Computed values

Compound, Space group, Case, Method, Remark, Result
monoclinic HfO₄Zr, No. 7, "pair made of interstitial H and substitutional F on the O site (Hᵢ–F(O)), polar orthorhombic phase, Hf and Zr in alternate (001) planes, charge -1, spin 1/2, on the O site with 1 Hf and 2 Zr at a mean 2.11 Å, about C1 symmetry, nucleus: H with 2 Zr at 2.04 to 2.16 Å, 1 Hf at 2.05 Å, 1 F at 2.10 Å and 3 O at 2.24 to 2.32 Å, part of the defect, 2.16 Å from the atom with the most spin", r²SCAN on HSE06 geometries, this charge is never the stable one, isotropic component of the ¹H hyperfine tensor -18.9 MHz; axial component b of the ¹H hyperfine tensor (with A∥ = a + 2b) -4.88 MHz; N↑ − N↓ in the atom's Voronoi cell 0.066 electrons
amorphous Ga-Zn oxide (Ga:Zn = 1:2), -, "O atom (bonded to 1 Ga and 3 Zn; to 1 Ga and 2 Zn without the defect; 2.95 Å from the defect) at an O vacancy (charge +2; the missing O was bonded to 2 Ga and 2 Zn; nearest metals Ga at 2.1 Å, Zn at 2.4 Å, Zn at 2.8 Å, Ga at 3.0 Å and Zn at 3.4 Å)", LAK on r²SCAN geometries, such values missed their lab check; a learned potential made the glass; includes a lasting rearrangement of the glass, electric quadrupole coupling constant C_Q of the O-17 nucleus -2.91 MHz
cyclo[CH2CH2CH2CH2CH] adsorbed on Si-terminated MnP-type RhSi(011) (axes b < a < c), -, -, r²SCAN+rVV10//rev-vdW-DF2, the same calculation in rev-vdW-DF2 missed its lab check, formation energy relative to CH₄(g) and H₂(g) 3.29 eV
a shorted capacitor of wurtzite Al0.67Sc0.33N (0001) between W(110) electrodes, -, "8 cation planes thick, ordered alloy with zigzag chains of the rarer cation, bcc W strained to fit the film, abrupt single-domain model", PBEsol with a finer k-mesh on r²SCAN+rVV10 geometries, the same calculation in r2SCAN+rVV10 missed its lab check; includes any change in the interface's bonding, ΔφBn on switching P from pointing toward the electrode to pointing away from it -0.46 eV
single gas-phase pair of neutral Ti and I atoms, -, "lowest electronic state found, unrestricted calculation", scalar-relativistic r²SCAN, -, expectation value of S² at a separation of 0.6 Å 0.76; expectation value of S² at a separation of 0.7 Å 0.75; expectation value of S² at a separation of 0.8 Å 0.75; expectation value of S² at a separation of 0.9 Å 0.76; expectation value of S² at a separation of 1 Å 3.76; expectation value of S² at a separation of 1.1 Å 8.77
single gas-phase pair of neutral Si and Se atoms, -, lowest electronic state identified, scalar-relativistic r²SCAN, -, HOMO energy at 0.5 Å -2.23 eV; HOMO energy at 0.6 Å -1.92 eV; HOMO energy at 0.7 Å -2.89 eV; HOMO energy at 0.8 Å -3.22 eV; HOMO energy at 0.9 Å -3.47 eV; HOMO energy at 1 Å -3.79 eV
"NiO(100), starting from the clean surface, with 5.8 O per nm² each exchanged for 2 Cl", -, 1.38 nm² surface cell, r²SCAN+rVV10, "a rebuilt layer, which a real surface needn't reach", "initial mean Bader charge on lifted surface Ni with 4 bonds to added Cl 1.24 e; mean net Bader charge after modification, lifted surface Ni atoms bonded to 4 added Cl atoms 1.11 e"
α-quartz SiO2, P3221, "interstitial Fe, in the lowest form on its migration path", HSE, not checked against measurements, "V_rel (q = +1, EF = VBM) 12.4 Å³; defect relaxation volume in charge state +1 at EF = E_CBM 29.3 Å³"